DFT results

According to DFT (r2SCAN), CoRuSc6 (I4/mmm, No. 139) has a density of states within about 0.2 eV of the Fermi energy of 0.642 states/eV per atom, a degree of spin polarisation around EF of 61.91 % and a highest spin magnetic moment among all atomic sites of 1.345 μ_B.